DFT results

At the r2SCAN meta-GGA level, Rh5Sr8 (space group #221) shows a nearest-neighbour Sr–Rh distance of 3.12 Å. According to r²SCAN+U, CoF8FeNa2 (space group #65) has a theoretical smallest direct band-gap energy Eg,dir of 2.09 eV. According to r2SCAN meta-GGA, AgBa4F10 (space group #166) has a m* of holes parallel to the (001) plane of 1.6 m_e. At the r²SCAN+rVV10 level, Cl6In2SnTl2 (space group #12) shows a mean net atomic charge of Tl from Bader analysis of 0.74 e, a mean net atomic charge of In from Bader analysis of 0.77 e, a mean net atomic charge of Sn from Bader analysis of 1.33 e and a mean net atomic charge of Cl from Bader analysis of -0.72 e. According to r2SCAN meta-GGA, GePt3Sr4 (space group #25) has a mean net atomic charge of Sr from Bader analysis of 1.35 e, a mean net atomic charge of Pt from Bader analysis of -1.51 e and a mean net atomic charge of Ge from Bader analysis of -0.86 e. At the r2SCAN meta-GGA level, C49 TiSi2 (space group Cmcm) shows an EFG Vzz (Ti) of -0.75 ×10²¹ V/m², an EFG asymmetry parameter η at the Ti site of 0.32, a magnitude of the Ti quadrupole coupling constant of 4.48 MHz and a highest ν_NQR(Ti) of 0.951 MHz. At the r2SCAN meta-GGA level, PdPt2Rh (space group #123) shows a shear modulus μ of 88.8 GPa, a Young's modulus (Y) of 236 GPa, a lateral contraction ratio ν of 0.33, a crystal density of 16.7 g/cc, a bulk modulus of 232 GPa and a universal anisotropy index A^U of 0.52. At the r2SCAN meta-GGA level, V2RuGe (space group Ama2) (remark: metallic, and in good metals electrons carry most of the heat) shows a bulk/shear modulus ratio of 1.87, a longitudinal elastic wave velocity (vl) of 6.62 km s⁻¹, a transverse sound velocity of 3.70 km s⁻¹, an average speed of sound of 4.12 km s⁻¹, a Debye temperature TD of 518 K and a lower limit of lattice thermal conductivity of 1.4 W m-1 K-1.